Computed values

Within TASK, Al4PBiSb2 (space group I-42m) is found to have a computed lowest direct bandgap of 1.615 eV. Within hybrid DFT (HSE06), Ge3SiC4 (space group Pm) is found to have a computed VBM–CBM gap of 0.0 eV.